First-principles data

Formula  Case  Theory  Shortest Nb–F bond distance [Å]  d_max(Nb–F) [Å]  Nb–O(hydroxide) bond distance [Å]
aqueous [NbF5(OH)]⁻  octahedral, singlet  B3LYP-D4/C-PCM with no outer waters  1.933  1.953  1.862